First-principles data

Q: What does PET-OMat-S (machine-learned potential) give for SrIn2Se4 (I422, no. 97)?
A: The E_f is -1.0 eV per atom.

Task: estimate the PET-OMAD-S+D3(BJ) (machine-learned potential) result for Ga2S2Se (Imm2, no. 44).
Answer: E_f -0.7 eV per atom

Q: What does DFT (PBEsol) give for PdPtNiSi3 (R3m, no. 160)?
A: The E_f is -0.4 eV per atom.

Q: What does hybrid DFT (HSE06) give for BaAg2Ga (R-3m, no. 166)?
A: The E_f is -0.3 eV per atom.

Q: What does DFT (LDA) give for Hf2CN (I41/amd)?
A: The E_f is -1.7 eV per atom.

Task: estimate the r2SCAN+D3(BJ)-ATM+SOC result for Ti3MoAl2C2 (P3m1).
Answer: E_f -0.7 eV per atom

Q: What does MS-B86bl give for BeMg3Te4 (I-42m)?
A: The E_f is -0.8 eV per atom.

Task: estimate the MS2 result for LaYInCd (F-43m).
Answer: E_f -0.5 eV per atom